Computed values

crystal & symmetry & method & mean atomic volume [Å³/atom] \\
\hline
YBi$_2$O$_4$At & P4/mmm, No. 123 & r²SCAN & 18.9 \\
HfZrRh & P4/nmm, No. 129 & r²SCAN & 18.9 \\
CrFe4Ga & Imma & r²SCAN & 12.3 \\
MgHfAs$_2$ & R$\bar{3}$m, No. 166 & r²SCAN & 20.5 \\
Ca2CoSbO6 & P21/c & r²SCAN+U & 11.6 \\
LaAc5P6 & C2/m & r²SCAN+rVV10 & 30.5 \\
RbFeRhAs$_2$ & I$\bar{4}$m2, No. 119 & r²SCAN & 22.6 \\
CaGeIrO$_6$ & P$\bar{3}$1c, No. 163 & r²SCAN & 12.3 \\